DFT results

HSE06 run on Pb3GeO4 (I4mm) finished: frequency of the lowest Γ-point optical mode (negative values denote imaginary frequencies) = -82.07 cm-1
PET-OMat-S+D3(BJ) (machine-learned potential) run on monoclinic MgB2SeS3 (Cm) finished: frequency of the lowest Γ-point optical mode (negative values denote imaginary frequencies) = 57.11 cm-1
HSE12 run on hcp Lu, (11-20)-plane biaxial strain: +3% finished: frequency of the lowest Γ-point optical mode (negative values denote imaginary frequencies) = 52.64 cm-1
r2SCAN run on rhombohedral Cu3AgCo (R3m) finished: frequency of the lowest Γ-point optical mode (negative values denote imaginary frequencies) = 52.08 cm-1